Calculated properties

| Crystal | Case | Functional | Remark | Result |
|---|---|---|---|---|
| non-crystalline Al-N (50 at.% N, balance Al) | Ge_Al defect, mean over sites, Fermi level at the valence band's top, against Ge and fcc Al | DFT (r2SCAN) | the same calculation in HSE06 failed its lab check in oxides; a learned potential made the glass | formation energy (charge +1) 1.90 eV; formation energy (charge 0) 3.57 eV; formation energy (charge -1) 5.01 eV |
| non-crystalline Se0.57As0.26In0.17 | - | r²SCAN+rVV10 | a learned potential made the glass; this method failed its lab check; its conductivities tend to be low | Allen-Feldman thermal conductivity (600 K) 0.176 W/(m K) |
| non-crystalline Ti0.5Al0.2Te0.3O1.9 | - | r²SCAN+rVV10 | a learned potential made the glass | density 4.31 g/cm³ |
| non-crystalline Ge0.59Ba0.22Al0.13Ti0.06O1.71 | - | r²SCAN+rVV10 | a learned potential made the glass | density 4.259 g/cm³; Young's modulus 53.055 GPa; mean coordination of the cations 5.000; mean bond length 2.149 Å; formation energy -2.327 eV/atom |
| non-crystalline Ta0.52Bi0.35Ge0.13O2.08 | - | r²SCAN+rVV10 | a learned potential made the glass | density 7.63 g/cm³ |
| non-crystalline C4H (density 2.310 g/cm³) | - | r²SCAN+rVV10 | a learned potential made the glass; this method failed its lab check; its conductivities tend to be low | Allen-Feldman thermal conductivity (600 K) 2.30 W/(m K) |
| amorphous Al56Hf44 oxynitride with 5% N | - | r²SCAN+rVV10 | a learned potential made the glass; this method failed its lab check; its conductivities tend to be low | Allen-Feldman thermal conductivity (100 K) 0.361 W/(m K); Allen-Feldman thermal conductivity (150 K) 0.542 W/(m K); Allen-Feldman thermal conductivity (200 K) 0.688 W/(m K); Allen-Feldman thermal conductivity (250 K) 0.799 W/(m K); Allen-Feldman thermal conductivity (400 K) 0.990 W/(m K); Allen-Feldman thermal conductivity (500 K) 1.05 W/(m K) |
| non-crystalline Si0.87K0.13Ox | - | r²SCAN+rVV10 | a learned potential made the glass | mean Born charge (K) 1.17 e; mean Born charge (O) -1.59 e; mean Born charge (Si) 3.13 e |
| a-Ni0.61Si0.23Mg0.16 | - | DFT (r2SCAN) | a learned potential made the glass; this method failed its lab check | total thermal conductivity (100 K) 2.52 W/(m K); total thermal conductivity (150 K) 3.62 W/(m K); total thermal conductivity (200 K) 4.65 W/(m K); total thermal conductivity (250 K) 5.65 W/(m K); total thermal conductivity (400 K) 8.50 W/(m K); total thermal conductivity (500 K) 10.3 W/(m K) |
| non-crystalline Nb0.62La0.38O2.12 | - | r²SCAN+rVV10 | a learned potential made the glass | harmonic heat capacity (500 K) 0.483 J/(g K); harmonic heat capacity (600 K) 0.498 J/(g K) |
| amorphous Zr57Mg43 oxide | - | r²SCAN with HSE06's shift | a learned potential made the glass | calculated Tauc gap 5.387 eV; refractive index at 633 nm 2.007 |
| amorphous Ca55Mg45 | - | DFT (r2SCAN) | a learned potential made the glass | Kubo-Greenwood resistivity at 300 K 65.2 μΩ cm |
| amorphous Sn62In27Al11 oxide | - | r²SCAN+rVV10 | a learned potential made the glass; this method failed its lab check; its conductivities tend to be low | Allen-Feldman thermal conductivity (100 K) 0.430 W/(m K); Allen-Feldman thermal conductivity (150 K) 0.574 W/(m K); Allen-Feldman thermal conductivity (200 K) 0.677 W/(m K); Allen-Feldman thermal conductivity (250 K) 0.749 W/(m K); Allen-Feldman thermal conductivity (400 K) 0.864 W/(m K); Allen-Feldman thermal conductivity (500 K) 0.900 W/(m K) |
| non-crystalline Ge0.48Se0.3Te0.15Sb0.07 | - | r²SCAN with HSE06's shift | a learned potential made the glass; this method failed a lab check: Tauc gap, between like materials | calculated Tauc gap 0.431 eV |
| non-crystalline In0.87Ge0.13Ox | - | r²SCAN+rVV10 | a learned potential made the glass; this method failed its lab check; its conductivities tend to be low | Allen-Feldman thermal conductivity at 300 K 0.759 W/(m K); thermal diffusivity at 300 K 0.312 mm²/s |
| non-crystalline Se0.79Ga0.21 | - | r²SCAN+rVV10 | a learned potential made the glass; its conductivities tend to be high | Cahill-Pohl minimum thermal conductivity at 300 K 0.29 W/(m K); Cahill-Pohl minimum thermal conductivity at high temperature 0.30 W/(m K); longitudinal speed of sound 2.38 km/s; transverse speed of sound 1.29 km/s |